Simulation summary

cleavage of adsorbed SiH3N(CH3)2 to adsorbed N(CH3)2 plus adsorbed SiH3 on Si-terminated MnP-type RhSi(011) (b < a < c) precovered to 12.6 Si per nm², slab cell with a surface area of 1.58 nm² by rev-vdW-DF2 (remark: this method missed its lab check on clean surfaces' barriers; the surface itself rearranges; the search may have missed a lower arrangement of the layer; DFT didn't follow the whole path; it binds differently on the clean surface) -> coverage-induced shift of the transition-state energy from its clean-surface value, both relative to the gas phase 0.68 eV
reaction Co(iPr-amd)2* → Co(iPr-amd)* + iPr-amd* on Co/Si-terminated CoSi(100) precovered with 20.5 Co per nm², 1.56 nm² cell, iPr-amd: N,N'-diisopropylacetamidinate by optB88-vdW//rev-vdW-DF2 (remark: the same calculation in rev-vdW-DF2 missed its lab check on clean surfaces' barriers; the clean surface was searched harder than the layer; only an estimate, as no saddle converged; the clean surface's value is doubtful) -> coverage-induced shift of the transition-state energy from its clean-surface value, both relative to the gas phase 0.43 eV
reaction Ni(CH2CHCH2)(Cp)* → Ni(CH2CHCH2)* + (Cp)* on Al/Ni-terminated NiAl(110) precovered with 2.1 CH3CH(CH2)CH3 per nm², slab cell with a surface area of 0.94 nm² by RPBE//rev-vdW-DF2 (remark: DFT didn't follow the whole path; the clean surface's value is doubtful; it binds differently on the clean surface) -> coverage-induced shift of the transition-state energy from its clean-surface value, both relative to the gas phase 0.06 eV
reaction Co(cyclo[C(CHCH3)CHCHCHCH])(EtCp)* → Co(EtCp)* + cyclo[C(CHCH3)CHCHCHCH]* on Si-terminated CoSi2(111) precovered with 16.1 Si per nm², slab cell with a surface area of 1.49 nm² by RPBE//rev-vdW-DF2 (remark: DFT didn't follow the whole path; the clean surface's cell may differ in width; the clean surface's value is doubtful) -> coverage-induced shift of the transition-state energy from its clean-surface value, both relative to the gas phase -0.29 eV
the reaction Ru(chd)(CO)3* + O* → Ru(CO)3* + cyclo[CH(O)CH2CH2CHCHCH]* on Ru(10-15) precovered with 5.9 O per nm², 1.69 nm² cell, chd: 1,3-cyclohexadiene by r²SCAN+rVV10//rev-vdW-DF2 (remark: the same calculation in rev-vdW-DF2 missed its lab check on clean surfaces' barriers; the barrier may be far too high, as the path may not begin at the reactant's lowest pose; the layer rearranges into a higher form than its reference, and a lower one may exist; the search may have missed a lower arrangement of the layer; the clean surface was searched harder than the layer; only an estimate, as no saddle converged; it binds differently on the clean surface; the clean surface's cell may differ in width; the clean surface's value is doubtful) -> coverage-induced shift of the transition-state energy from its clean-surface value, both relative to the gas phase 1.66 eV
the reaction SiH3CH3* → SiH2CH3* + H* on Ru/Si-terminated CsCl-type RuSi(110) precovered with 14.4 Si per nm², 0.97 nm² cell by r²SCAN+rVV10//rev-vdW-DF2 (remark: the same calculation in rev-vdW-DF2 missed its lab check on clean surfaces' barriers; it binds differently on the clean surface) -> coverage-induced shift of the transition-state energy from its clean-surface value, both relative to the gas phase 1.87 eV
reaction AlH3(N(CH3)3)* → AlH3* + N(CH3)3* on Al/Sc-terminated Al3Sc(111) precovered with 2.5 Me-amd per nm², 2.03 nm² cell, Me-amd: N,N'-dimethylacetamidinate by optB88-vdW//rev-vdW-DF2 (remark: the same calculation in rev-vdW-DF2 missed its lab check on clean surfaces' barriers; the layer rearranges into a higher form than its reference, and a lower one may exist; only an estimate, as no saddle converged; the clean surface's cell may differ in width) -> coverage-induced shift of the transition-state energy from its clean-surface value, both relative to the gas phase 0.18 eV
reaction TiBr* → Ti* + Br* on Al-terminated Al3Ti(110) precovered with 5.7 Al(CH3) per nm², slab cell with a surface area of 1.4 nm² by RPBE//rev-vdW-DF2 (remark: the layer has a lower arrangement that the search missed; the barrier may be too high, as the path starts above the reactants' lowest state; the saddle has no imaginary mode on a rigid slab; counts from the reactant's rearranged layer; the top may be too high, as its layer is in a higher form than the reactant's; the search may have missed a lower arrangement of the layer) -> coverage-induced shift of the transition-state energy from its clean-surface value, both relative to the gas phase 0.23 eV
the reaction IrCp(CO)2* → IrCp(CO)* + CO* on Ir(111) precovered with 7.4 O per nm², 1.61 nm² cell by rev-vdW-DF2 (remark: this method missed its lab check on clean surfaces' barriers; it binds differently on the clean surface) -> coverage-induced shift of the transition-state energy from its clean-surface value, both relative to the gas phase 0.97 eV
surface reaction SiH3Cl* → SiH2Cl* + H* over IrSi(011), Si-terminated, axes b < a < c, with a preadsorbed F density of 5.1 per nm², slab cell with a surface area of 1.57 nm² by r²SCAN+rVV10//rev-vdW-DF2 (remark: the same calculation in rev-vdW-DF2 missed its lab check on clean surfaces' barriers; the clean surface's value is doubtful) -> coverage-induced shift of the transition-state energy from its clean-surface value, both relative to the gas phase -0.15 eV
Mo(N(CH3)2)4* → Mo(CH3NCH2)(N(CH3)2)3* + H* on Mo(321) with 10.8 NH nm⁻² preadsorbed, slab cell with a surface area of 1.67 nm² by optB88-vdW//rev-vdW-DF2 (remark: the same calculation in rev-vdW-DF2 missed its lab check on clean surfaces' barriers; the clean surface was searched harder than the layer; it binds differently on the clean surface) -> coverage-induced shift of the transition-state energy from its clean-surface value, both relative to the gas phase 3.74 eV
the reaction Rh(cod)(Cp)* → Rh(cyclo[CH2CH2CHCHCH2CHCHCH])(Cp)* + H* on Rh(211) precovered with 7.9 NH per nm², 1.78 nm² cell, cod: 1,5-cyclooctadiene by rev-vdW-DF2 (remark: this method missed its lab check on clean surfaces' barriers; it binds differently on the clean surface) -> coverage-induced shift of the transition-state energy from its clean-surface value, both relative to the gas phase 2.96 eV
the reaction TiCpCl3* + H* → TiCpCl2* + HCl* on Si-terminated C54-TiSi2(111) precovered with 13.9 H per nm², 1.36 nm² cell by r²SCAN+rVV10//rev-vdW-DF2 (remark: the same calculation in rev-vdW-DF2 missed its lab check on clean surfaces' barriers; the surface itself rearranges; may include a further rebuilding of the surface; the clean surface's value is doubtful; it binds differently on the clean surface) -> coverage-induced shift of the transition-state energy from its clean-surface value, both relative to the gas phase 0.64 eV
elementary step WCl5* → WCl4* + Cl* on tetragonal WSi2(112) (Si termination) with CH3 pre-adsorbed at 4.8 per nm², slab cell with a surface area of 1.24 nm² by optB88-vdW//rev-vdW-DF2 (remark: the same calculation in rev-vdW-DF2 missed its lab check on clean surfaces' barriers; the surface itself rearranges; the layer rearranges into a higher form than its reference, and a lower one may exist; getting through the layer probably has a higher barrier; it binds differently on the clean surface) -> coverage-induced shift of the transition-state energy from its clean-surface value, both relative to the gas phase 2.72 eV
Si3H8* → SiH3SiH2SiH2* + H* on the Si-terminated NiSi2(111) surface with 1.7 PF3/nm² preadsorbed, slab cell with a surface area of 1.15 nm² by rev-vdW-DF2 (remark: this method missed its lab check on clean surfaces' barriers; only an estimate, as no saddle converged; it binds differently on the clean surface) -> coverage-induced shift of the transition-state energy from its clean-surface value, both relative to the gas phase -0.10 eV
the reaction Si3H8* → SiH3SiH2* + SiH3* on Ni/Si-terminated NiSi(111) precovered with 0.6 iPr-dad per nm², 1.54 nm² cell, iPr-dad: 1,4-diisopropyl-1,4-diazabutadiene by rev-vdW-DF2 (remark: this method missed its lab check on clean surfaces' barriers; a lower path, on which other bonds change too, may exist; the clean surface's value is doubtful; the clean surface's cell may differ in width) -> coverage-induced shift of the transition-state energy from its clean-surface value, both relative to the gas phase -0.09 eV
reaction AlH3(N(CH3)3)* → AlH3* + N(CH3)3* on Al-terminated RuAl(100) precovered with 1.9 chd per nm², 1.61 nm² cell, chd: 1,3-cyclohexadiene by RPBE//rev-vdW-DF2 (remark: only an estimate, as no saddle converged; the clean surface's cell may differ in width) -> coverage-induced shift of the transition-state energy from its clean-surface value, both relative to the gas phase -0.04 eV
elementary step MoF6* → MoF5* + F* on tetragonal MoSi2(112) (Si termination) with CH3 pre-adsorbed at 6.5 per nm², slab cell with a surface area of 1.24 nm² by rev-vdW-DF2 (remark: this method missed its lab check on clean surfaces' barriers; the layer has a lower arrangement that the search missed; the saddle has no imaginary mode on a rigid slab; the surface itself rearranges; the layer rearranges into a higher form than its reference, and a lower one may exist; may include a further rebuilding of the surface; the saddle is mainly another motion than the bond's breaking; the clean surface's value is doubtful) -> coverage-induced shift of the transition-state energy from its clean-surface value, both relative to the gas phase 1.80 eV
reaction Pt(CH3)3(Cp)* → Pt(CH3)3* + (Cp)* on Si-terminated PtSi(011) (axes b < a < c) precovered with 15.8 Si per nm², slab cell with a surface area of 1.58 nm² by optB88-vdW//rev-vdW-DF2 (remark: the same calculation in rev-vdW-DF2 missed its lab check on clean surfaces' barriers; the search may have missed a lower arrangement of the layer; the clean surface's value is doubtful; DFT didn't follow the whole path; it binds differently on the clean surface) -> coverage-induced shift of the transition-state energy from its clean-surface value, both relative to the gas phase -0.19 eV
SiCl4* → SiCl3* + Cl* on Si-terminated NbSi2(10-12) with 13.7 Si/nm² preadsorbed, slab cell with a surface area of 1.53 nm² by RPBE//rev-vdW-DF2 (remark: the layer has a lower arrangement that the search missed; it binds differently on the clean surface) -> coverage-induced shift of the transition-state energy from its clean-surface value, both relative to the gas phase -0.14 eV
splitting of surface-bound SiHCl3 into adsorbed SiHCl2 and one chlorine adatom on the silicon-terminated (10-12) face of TaSi2 precovered with 7.9 bromine atoms per square nanometer, slab cell with a surface area of 1.53 nm² by r²SCAN+rVV10//rev-vdW-DF2 (remark: the same calculation in rev-vdW-DF2 missed its lab check on clean surfaces' barriers; the layer has a lower arrangement that the search missed; the surface itself rearranges; the layer rearranges into a higher form than its reference, and a lower one may exist; may include a further rebuilding of the surface; only an estimate, as no saddle converged; it binds differently on the clean surface) -> coverage-induced shift of the transition-state energy from its clean-surface value, both relative to the gas phase 2.23 eV
Si2H6* → SiH3SiH2* + H* on Si-terminated Mo3Si(110) with 8.9 Si/nm² preadsorbed, slab cell with a surface area of 1.35 nm² by rev-vdW-DF2 (remark: this method missed its lab check on clean surfaces' barriers; it binds differently on the clean surface) -> coverage-induced shift of the transition-state energy from its clean-surface value, both relative to the gas phase 1.43 eV
reaction Ti(CH3)Cl3* + H* → TiCl3* + CH4* on Al-terminated γ-TiAl(110) precovered with 8.8 H per nm², slab cell with a surface area of 1.37 nm² by r²SCAN+rVV10//rev-vdW-DF2 (remark: the same calculation in rev-vdW-DF2 missed its lab check on clean surfaces' barriers; the slab's lower magnetic state isn't used) -> coverage-induced shift of the transition-state energy from its clean-surface value, both relative to the gas phase -0.23 eV
elementary step Al(CH3)3* → Al(CH3)2* + CH3* over the Al termination of Al3Ta(110) in the presence of preadsorbed chlorine (8.6 atoms/nm²), slab cell with a surface area of 1.4 nm² by r²SCAN+rVV10//rev-vdW-DF2 (remark: the same calculation in rev-vdW-DF2 missed its lab check on clean surfaces' barriers; the layer has a lower arrangement that the search missed; the surface itself rearranges; counts from the reactant's rearranged layer; the top may be too high, as its layer is in a higher form than the reactant's; may include a further rebuilding of the surface; the clean surface was searched harder than the layer; only an estimate, as no saddle converged; it binds differently on the clean surface; the clean surface's value is doubtful) -> coverage-induced shift of the transition-state energy from its clean-surface value, both relative to the gas phase 1.16 eV